Simulation summary

1. Na2La2TaV3O12 (C2): DFT-r2SCAN mean atomic volume 11.5 Å3/atom